monoclinic HfO2 (space group P21/c, no. 14), Nb_Hf-Al_Hf pair, charge -1, spin 1/2, about C1 symmetry, nucleus: O with 1 Al at 2.10 Å, 2 Hf at 2.15 to 2.35 Å and 1 Nb at 2.24 Å, 2.24 Å from the atom with the most spin by DD-PBE0 on HSE06 geometries -> ¹⁷O A_iso 0.09 MHz, uniaxial hyperfine constant b of the oxygen-17 nucleus (A∥ = a + 2b) -3.09 MHz, Voronoi atomic spin population ρ 0.023 electrons
alpha-Al2O3 (space group R-3c, no. 167), Zr_Al-Zr_Al pair, charge +1, spin 1/2, about D3 symmetry, nucleus: O with 4 Al at 1.84 to 1.97 Å, 4.32 Å from the atom with the most spin, mean of 6 alike by PBEsol on HSE06 geometries -> ¹⁷O A_iso -1.04 MHz, uniaxial hyperfine constant b of the oxygen-17 nucleus (A∥ = a + 2b) -0.20 MHz, nuclear quadrupole coupling constant of ¹⁷O 2.05 MHz, Voronoi atomic spin population ρ 0.001 electrons